With GGA-PBEsol, we obtain for the (001) surface of NbSn2 (I4/mmm) (9.3 Å film) a density of states within about 0.2 eV of the Fermi level of 0.615 states/eV per atom.
Calculations on NiAgCu₄Al₂ (R3m) with SG4 yield a density of states within about 0.2 eV of the Fermi level of 0.314 states/eV per atom.
With r²SCAN, we obtain for Ti4MnIr (P4/mmm) a density of states within about 0.2 eV of the Fermi level of 0.979 states/eV per atom, a spin polarisation near the Fermi level of -33.93 % and a largest spin moment on one atom of 1.637 μB.
With r²SCAN+SOC, we obtain for the (001) face of Ti₂Ga (Cmcm) (4.5 Å slab) a density of states within about 0.2 eV of the Fermi level of 1.602 states/eV per atom.
With r²SCAN, we obtain for Sr4AuGa (P4/mmm) a density of states within about 0.2 eV of the Fermi level of 0.872 states/eV per atom.
Calculations on the (110) face of Au₆Ag₂Ge (Cmmm) (13.8 Å slab) with TM yield a density of states within about 0.2 eV of the Fermi level of 0.365 states/eV per atom.
Calculations on the (001) surface of MgRh4Se8 (F-43m) (10.4 Å film) with r²SCAN yield a density of states within about 0.2 eV of the Fermi level of 0.591 states/eV per atom.
With r²SCAN+rVV10, we obtain for LaCoGe₃ (I4mm) a density of states within about 0.2 eV of the Fermi level of 0.351 states/eV per atom.
With vdW-DF, we obtain for a thin (010)-oriented layer of Sc₅HfZn₆ (~14 Å thick ({110} of the parent cubic lattice), outermost Sc replaced by Lu) a density of states within about 0.2 eV of the Fermi level of 1.018 states/eV per atom.
Calculations on a (110) film of Fe4IrAl5 (about 8 Å thick, with Ga for the outermost Al) with HSE06 yield a density of states within about 0.2 eV of the Fermi level of 0.238 states/eV per atom, a spin polarisation near the Fermi level of 15.34 % and a largest spin moment on one atom of 2.924 μB.
With HSE06, we obtain for the (10-10) surface of Ti6BP2 (P-62m) (5.6 Å film) a density of states within about 0.2 eV of the Fermi level of 0.627 states/eV per atom.
Calculations on the (100) face of HfRuNiSi₂ (I4̄m2) (3.8 Å slab) with TM yield a density of states within about 0.2 eV of the Fermi level of 0.428 states/eV per atom.
Calculations on the (010) face of TaW₃ (Immm) (9.0 Å slab) with r²SCAN+rVV10 yield a density of states within about 0.2 eV of the Fermi level of 0.643 states/eV per atom.
Calculations on the (001) surface of Ti3W (Cmcm) (6.6 Å film) with vdW-DF-cx yield a density of states within about 0.2 eV of the Fermi level of 1.599 states/eV per atom.
With r²SCAN+D3(BJ), we obtain for the (100) face of CaPdAgSi₂ (I4̄m2) (10.5 Å slab) a density of states within about 0.2 eV of the Fermi level of 0.486 states/eV per atom.
Calculations on a thin (001)-oriented layer of Mg₂Zr₂Zn (roughly 10 angstroms thick, using the ordered phase's crystallographic axes, outermost magnesium atoms replaced by mercury) with GGA-PBEsol yield a density of states within about 0.2 eV of the Fermi level of 0.680 states/eV per atom.
With HSE06, we obtain for a thin (110)-oriented layer of Ta₂AuAl (about 8 Å thick, with gallium in place of the outermost aluminum) a density of states within about 0.2 eV of the Fermi level of 0.497 states/eV per atom.
Calculations on the (001) surface of TaIr (I41/amd) (10.4 Å film) with r²SCAN+rVV10 yield a density of states within about 0.2 eV of the Fermi level of 0.732 states/eV per atom.
With WC, we obtain for Rh3Pt (P63/mmc) a density of states within about 0.2 eV of the Fermi level of 1.884 states/eV per atom.
With GGA-PBEsol, we obtain for the (010) face of NbRhNi (Amm2) (3.6 Å slab) a density of states within about 0.2 eV of the Fermi level of 0.908 states/eV per atom.
Calculations on the (010) surface of Pt2B (Pnnm) (13.9 Å film) with r²SCAN+SOC (remark: doubtful) yield a density of states within about 0.2 eV of the Fermi level of 0.302 states/eV per atom.
Calculations on La₂PdAs (Cmcm) with HSEsol yield a density of states within about 0.2 eV of the Fermi level of 0.554 states/eV per atom.
Calculations on the (110) face of Zr₄Al (I4/m) (14.9 Å slab) with r²SCAN+SOC yield a density of states within about 0.2 eV of the Fermi level of 1.274 states/eV per atom.
With optB88-vdW, we obtain for the (110) face of ScAuZnAl (F4̄3m) (4.5 Å slab) a density of states within about 0.2 eV of the Fermi level of 0.898 states/eV per atom.